compound, space group, method, theoretical band gap [eV]
O1 Zr3, R3̄c, r²SCAN, 0.00